| formula | symmetry | method | result |
|---|---|---|---|
| EuRh3B2 | P6/mmm | DFT-r2SCAN | europium site moment 6.74 Bohr magnetons |
| Ca3MnO4 | Cmmm | r2SCAN+U | AFM ordering temperature (TN) 5.5 K; MFA critical temperature Tc 15 K; Curie–Weiss temperature -18 K; spin-wave bandwidth 1.6 meV; spin-wave velocity vsw (maximum) 0.79 km s⁻¹ |
| Mg5Ga6 | P63/mcm | DFT-r2SCAN | ħω_p 5.99 eV; RMS Fermi velocity 8.74 ×10⁵ m/s; ρ·λ 12.7 ×10⁻¹⁶ Ω m²; minimum plasma frequency 4.20 eV; largest intraband plasma frequency 8.50 eV; ρλ along the most favorable axis 6.69 ×10⁻¹⁶ Ω m² |
| K3Pm2SmO6 | C2/m | DFT-r2SCAN | electron effective mass me* at 7° from the (001) normal 0.69 m₀; electron mass transverse to that direction 0.70 m₀ |
| W2SeS3 | Pm | r2SCAN+rVV10 | dE_g/dP -90.7 meV/GPa; theoretical ∂Eg/∂(ln V) 3.46 eV; theoretical direct band gap deformation potential ∂Eg,dir/∂ln V 0.51 eV; inverse volume compressibility 38.2 GPa |
| Pd14AgBi | P4/mmm | DFT-r2SCAN | free-carrier plasma energy without interband screening 3.59 eV; lowest bare plasma energy over all polarisations 3.28 eV; localized surface plasmon resonance quality factor −ε1/ε2 at 633 nm 0.63; solar absorptivity of the opaque material 30 %; T_vis of a 10 nm film 23 %; bandwidth of hyperbolic dispersion 0.00 eV |
| C5H2Br2S3 | P21/c | r2SCAN+rVV10 | hole eff. mass (16° from [101]) 4.5 m₀; hole mass along the b-axis 9.2 m₀; hole eff. mass (9° from [10−1]) 9.7 m₀ |
| Ba3CaSb2O9 | P-3m1 | DFT-r2SCAN | electron effective mass in the ab plane 0.28 m₀; conduction-band effective mass along c 0.49 m₀ |
| TlUO3 | Pm-3m | r2SCAN+U | energy offset ΔE to the next same-spin valence band 0.88 eV |
| La2CS | R-3m | DFT-r2SCAN | 5d-projected electron count per La site in the occupied bands 1.8; 4f-projected electron count per La site in the occupied bands 0.2; occupied La 4f band center relative to the Fermi level -1.31 eV; 2p-projected electron count per C site in the occupied bands 3.3; occupied C 2p band center relative to the Fermi level -0.59 eV; 3p-projected electron count per S site in the occupied bands 4.7 |
| CaBi2O4 | R-3m | r2SCAN+rVV10 | electron effective mass in the ab plane 0.93 m₀; conduction-band effective mass along c 6.2 m₀ |
| Rb3SbH2 | P-1 | r2SCAN+rVV10 | V/N 32.0 A^3/atom |
| PtCuSb4 | P21/c | DFT-r2SCAN | interband contribution to ε2 at 0.5 eV 41; interband contribution to ε2 at 0.75 eV 29; interband contribution to ε2 at 1 eV 37; interband contribution to ε2 at 1.25 eV 42; interband contribution to ε2 at 1.5 eV 38; interband contribution to ε2 at 2 eV 30 |
| La2MgNi4Si3 | P-4m2 | DFT-r2SCAN | interband contribution to ε2 at 3 eV 10; interband contribution to ε2 at 5 eV 9.2 |
| InHF | C2/m | r2SCAN+rVV10 | average Bader charge of In 0.82 e; average Bader charge of H -0.01 e; average Bader charge of F -0.81 e |
| Gd2TiO5 | P21/c | DFT-r2SCAN | EFG tensor eigenvalue Vzz for Ti 7.72 ×10²¹ V/m²; EFG asymmetry (Ti) 0.97; magnitude of e²qQ/h at the Ti site 46.1 MHz; highest-frequency Ti NQR line 8.89 MHz |